Simulation summary

formula	symmetry	theory	Hubbard-I promotion energy of an f electron into empty conduction states [eV]
TlTmTe2	R-3m	PBEsol	6.1
Pr2O2S	P-3m1, #164	PBEsol	4.8